Calculated properties

formula  space group  system  method  Pd–As nearest-neighbour bond length for charge +1 [Å]  Pd off-site displacement, q = +1 [Å]  Pd–As nearest-neighbour bond length for charge 0 [Å]  Pd off-site displacement, q = 0 [Å]  Pd–As nearest-neighbour bond length for charge -1 [Å]  Pd off-site displacement, q = -1 [Å]
In3AlAs4  P-43m  substitutional Pd on the Al site, atomically ordered alloy  DD-RSH-CAM  2.41  0.25  2.42  0.28  2.46  0.17